## amorphous InGaZnO4 (cooled at 3 K/ps), Ga atom (bonded to 4 O; 2.50 Å from the defect) at interstitial H (charge -1; as a hydroxyl; nearest metals Ga at 2.4 Å, Ga at 2.5 Å, Zn at 2.5 Å, Ga at 2.6 Å and In at 2.7 Å)
r2SCAN meta-GGA results
remark: such values missed their lab check; a learned potential made the glass; metals trap two of the electrons, and in HSE06 such forms are almost never as stable as charge +1; includes a lasting rearrangement of the glass
⁷¹Ga NMR quadrupolar coupling parameter C_Q: -8.2 MHz
electric-field-gradient (EFG) asymmetry η: 0.84